Calculated properties

Al4Ir2Ru5CoTi4 (I4mm), far configuration by DFT-PBEsol → density of states within about 0.4 eV of the Fermi energy 0.294 states/eV per atom, pair interaction energy (negative = attractive) 0.224 eV
Ti2WB2 (P4/mbm) by hybrid DFT (HSE06) (remark: doubtful: it includes the strain energy of another functional's geometry) → formation energy per atom -0.71 eV atom⁻¹
Nb2RhCo2 (P4/mbm), (100) surface, 13.5 Å film by HSEsol (remark: doubtful: it includes the strain energy of another functional's geometry) → γ_surf 3.18 J m⁻²
HfS2, Cl substituting for S in a sheet, 1 in 24 by PET-OMat-S (machine-learned potential) → ΔE_sub -0.56 eV